cubic zirconium diselenide (ZrSe2) (#225) by DFT-LDA (remark: doubtful) => density of states within about 0.2 eV of the Fermi level 0.534 states/eV per atom